Simulation summary

Pt diffusion by exchange with a vacancy in hafnium carbide (HfC) (space group Fm-3m, #225) (Hf-site substitutional–vacancy pair, vacancy also on the Hf site) was studied in DFT-r2SCAN, where its net Bader charge of the Pt atom in the transition state equals -0.13 e, its m_Pt at the TS equals 0 Bohr magnetons, its V_rel (saddle point) equals -2.4 Å^3 and its closest Pt-C contact in the saddle-point configuration equals 2.29 Å. Within DFT-r2SCAN, Pt migration by the vacancy mechanism in Ti3SiC2 (space group P63/mmc) (on Si's site, paired with a vacancy of Si) is found to have a Bader charge of Pt in the lowest-energy configuration of -1.81 e, a m_Pt, lowest-energy state of 0 Bohr magnetons, a ground-state relaxation volume of 6.9 Å^3, a shortest Pt-Si distance in the lowest-energy state of 2.58 Å and a shortest Pt-Ti distance in the lowest-energy state of 2.69 Å. Within DFT-r2SCAN, Pt interstitial in a-Ni60Nb40 (relaxation started from the biggest holes in the network, averaged over sites) (remark: a learned potential made the glass) is found to have a Pt Bader charge in the transition state for the lowest-barrier migration hop of -1.17 e, a Pt Bader volume in the transition state for the lowest-barrier migration hop of 19.7 Å^3, a magnetic moment of Pt at the saddle point of the lowest-barrier hop of 0 Bohr magnetons and a Pt nearest-neighbor distance in the transition state of the easiest hop of 2.44 Å. A surface Pt atom (bonded to 9 Pt, and to Cl of the adsorbate; level with the adsorbate-free surface's top heavy atom; one of 3 alike) beside the adsorbed product of the step TiCl4 → TiCl3* + Cl* on adsorbate-free Pt(111) (coverage = 0.94/nm2) was studied in r2SCAN on r2SCAN+rVV10 geometries (remark: the program warned about the relaxation's electronic state; the product may have lower forms), where its ground-state q_Bader(Pt) equals 0.05 e, its Bader atomic charge q(Pt) in the core-hole final state, hole charge counted equals 0.09 e and its max–min spread in initial-state Pt 4f7/2 chemical shifts among like atoms equals 0.08 eV. Within DFT-r2SCAN, an extra Pt atom in amorphous TiSi (relaxed from the largest voids, mean over sites) (remark: a learned potential made the glass) is found to have a Pt Bader charge in the transition state for the lowest-barrier migration hop of -1.94 e, a Pt Bader volume in the transition state for the lowest-barrier migration hop of 23.0 Å^3, a magnetic moment of Pt at the saddle point of the lowest-barrier hop of 0 Bohr magnetons and a Pt nearest-neighbor distance in the transition state of the easiest hop of 2.36 Å. Within DFT-r2SCAN, an added Pt atom in rhodium silicide (RhSi) (space group Pnma, #62) (occupying a Rh site after displacing its Rh atom) is found to have a q_Bader(Pt) of -0.91 e, an atomic magnetic moment of platinum of 0 Bohr magnetons, a trace of the relaxation volume tensor of 22.0 Å^3, a d_min(Pt-Si) of 2.41 Å and a d_min(Pt-Rh) of 2.77 Å. Pt(i) diffusion in ditungsten carbide (W2C) (space group P-31m, #162) was studied in DFT-r2SCAN, where its net Bader charge of the Pt atom in the transition state equals -0.79 e, its m_Pt at the TS equals 0 Bohr magnetons, its V_rel (saddle point) equals 17.2 Å^3, its closest Pt-C contact in the saddle-point configuration equals 2.23 Å and its closest Pt-W contact in the saddle-point configuration equals 2.41 Å. Within DFT-r2SCAN, Pt substituting for Re at the I2 intrinsic stacking fault on (0001) in rhenium (Re) (space group P6_3/mmc, #194) is found to have a Bader charge of Pt at the site nearest the fault plane of -0.87 e, a distance between platinum and its closest atom, for Pt on the site nearest the fault plane of 2.751 Å, a net atomic charge of Pt from Bader analysis, far from the fault of -0.89 e, a distance between Pt and its closest neighboring atom, far from the fault of 2.735 Å and a ΔV_rel at a site remote from the fault plane of -0.2 Å^3. An added Pt atom in palladium silicide (Pd2Si) (space group P-62m, #189) (occupying a Pd site after displacing its Pd atom) was studied in DFT-r2SCAN, where its q_Bader(Pt) equals -1.18 e, its atomic magnetic moment of platinum equals 0 Bohr magnetons, its trace of the relaxation volume tensor equals 19.0 Å^3, its d_min(Pt-Si) equals 2.36 Å and its d_min(Pt-Pd) equals 2.73 Å. Pt interstitial in a-Si3N4 (charge state +2, averaged over the lowest-energy site in each cell) was studied in DFT-r2SCAN (remark: a learned potential made the glass; the guest binds to a flaw of the glass in some cells), where its QTAIM charge of Pt equals 0.55 e and its total spin magnetic moment equals 0.0 Bohr magnetons. Pt(i) diffusion in zirconium carbide (ZrC) (space group Fm-3m, #225) was studied in DFT-r2SCAN, where its Bader charge of Pt in the lowest-energy configuration equals -1.26 e, its m_Pt, lowest-energy state equals 0 Bohr magnetons, its ground-state relaxation volume equals 23.6 Å^3, its shortest Pt-C distance in the lowest-energy state equals 2.19 Å and its shortest Pt-Zr distance in the lowest-energy state equals 2.57 Å.